Simulation summary

According to GGA-PBEsol, scheelite-type CaWO₄ has a theoretical band gap Eg of 4.0 eV. When MnB (Pnma) is measured, the band gap is 0 eV (a metal, no gap). At the HSE06 level, CrB-type MnB shows a theoretical band gap Eg of 0.0 eV.